We ran HSE06 on Mg3Y2O6 in R3m and found that its calculated VBM–CBM gap is 3.7 eV.
When K3Na6As2P in Immm (under biaxial strain of +3% in the (010) plane) is calculated with HSE06, the calculated VBM–CBM gap is 1.1 eV.
We ran HISS on Rb2PbCl6 in Fm-3m and found that its calculated VBM–CBM gap is 2.9 eV.
We ran HSE06 on AlFeB2O6 in R-3 (remark: not the ground state) and found that its calculated VBM–CBM gap is 3.7 eV.
When IrSn2 in I4/mcm (in the CoSn2 lattice) is calculated with AM05, the calculated VBM–CBM gap is 0.0 eV. Measurements on unstrained IrSn2 (Fm-3m) find a band gap of 0 eV (a metal, no gap).
When ordered Cd0.4Hg0.6S0.6Se0.4 in Imm2 (under biaxial strain of -1.2% in the (001) plane) is calculated with SCAN+rVV10, the calculated VBM–CBM gap is 0.0 eV.
When ordered Mg0.375Cd0.625S0.625Te0.375 in P3m1 (in the Mg3Zn5S5Te3 lattice) is calculated with WC, the calculated VBM–CBM gap is 0.0 eV.
When Ca2IrH5 in I4mm is calculated with HSE06, the calculated VBM–CBM gap is 1.6 eV.
We ran r²SCAN+rVV10 on ordered Ga0.8Al0.2Sb in I-4m2 and found that its calculated VBM–CBM gap is 0.6 eV. In the lab, Ga0.8Al0.2Sb (alloy, F-43m) shows a band gap of 0.94 eV (300 K, cast ingot, p-type 8.6e17 to 2.8e18 cm-3, optical).
We ran HISS on BaNi2Ti2O7 in I4/mmm (remark: not the ground state) and found that its calculated VBM–CBM gap is 3.0 eV.
When Ni2Cd3 in P-3m1 (on the lattice of Pd2Cd3) is calculated with HSE06, the calculated VBM–CBM gap is 0.0 eV.
We ran optB86b-vdW on NbPt2 in Immm (+3% uniaxial strain along [010], other dimensions held) and found that its calculated VBM–CBM gap is 0.0 eV.
We ran HSE12 on Ti3VC2P2 in P3m1 and found that its calculated VBM–CBM gap is 0.0 eV.
We ran r²SCAN0 on ordered Mg0.25Zn0.75Se0.5Te0.5 in P3m1 (external pressure of 4 GPa) and found that its calculated VBM–CBM gap is 2.8 eV.
When LiCa2NTe in P4/mmm is calculated with HSE06, the calculated VBM–CBM gap is 1.3 eV.
When Be2C3 in Pnnm (under uniaxial strain of +3.6% in the [010] direction) is calculated with DSH, the calculated VBM–CBM gap is 1.9 eV.